According to HSE06 hybrid DFT, In substituting for Au in Ca2PtAu (space group P4/mmm) (1 in 8) has an electronic DOS in a window of about ±0.4 eV centered on the Fermi energy of 0.358 states/eV per atom.